Formula; Space group; System; Functional; Result
tetragonal ordered Hf2.5Zr0.5Co2; #123; Ni-on-Co substitution (Ni_Co) (14-fold site), site fraction 1/16; DFT (r2SCAN); "mean density of states in a window of roughly ±0.4 eV centred on EF 0.635 states/eV per atom; degree of spin polarisation around EF 22.76 %; net magnetic moment of the simulation cell (spin only) 14.53 Bohr magnetons; largest atomic spin magnetic moment 1.373 Bohr magnetons"
cubic ordered Ba0.5Sr0.25Ca0.25; #216; neutral Ba-on-Sr antisite defect (Ba_Sr), 32 atoms/cell; hybrid DFT (HSE06); mean density of states in a window of roughly ±0.4 eV centred on EF 1.225 states/eV per atom
Ti3Ge; Pm-3n; Ga substituting for Ge, 1 in 8; DFT (PBEsol); mean density of states in a window of roughly ±0.4 eV centred on EF 1.382 states/eV per atom
tetragonal CaZn4Al2; #139; neutral N at an interstitial site (N_i), 28 atoms/cell; vdW-DF-cx; mean density of states in a window of roughly ±0.4 eV centred on EF 0.332 states/eV per atom